1. InP in F-43m, under a constant hydrostatic tension of 2 GPa, in tension along [100], other stresses relaxed, stress and strain counted from the hydrostatic state: DFT-r2SCAN min. In-P distance at max. stress (neighbors defined at zero strain) 2.83 Å, d_max(In–P) at peak stress over pairs that are neighbors at zero strain 2.83 Å